Simulation summary

With r2SCAN, we obtain for Sn3Ag4In5 (Cm) an average distance from Sn to its 9 nearest neighbors of 3.220 Å. With PBEsol, we obtain for Sr4Ca4Sn3Ge (Pm) an average distance from Sn to its 9 nearest neighbors of 3.393 Å and an average distance from Ge to its 9 nearest neighbors of 3.340 Å.